Task: estimate the TASK result for a near-interface Si vacancy at pseudomorphic Ge on Si(001) (2.1 Å into the Si from interface 1, at a site bonded to 4 Si) (remark: one site in one model; the defect moves or rebonds away from this site; a nearby site is lower; the same calculation in HSE06 missed its lab check).
Answer: (-1/-2) charge transition level above the Ge VBM 0.05 eV